Calculated properties

Q: What does HSEsol give for Sc2InN3 (P4/mmm) (+4.5% uniaxial strain along [001]) (remark: doubtful: the step to a band edge, which was taken from another method's bands, may not hold here)?
A: The computed smallest direct gap is 1.307 eV.

Q: What does DFT (LDA) give for LiLu2Pt (Fm-3m) (+1.6% uniaxial strain along [001])?
A: The density of states within about 0.2 eV of the Fermi level is 0.710 states/eV per atom and the mean Fermi velocity is 3.135 10⁵ m/s.

Q: What does DFT-PBE give for ordered Ge0.2Si0.8C (#160)?
A: The energy of formation is -0.13 eV per atom.

Q: What does MACE-MPA-0 (machine-learned potential) give for ordered Sn0.5Si0.5O2 (#65) (remark: without LO-TO splitting)?
A: The top optical phonon is 816 cm⁻¹.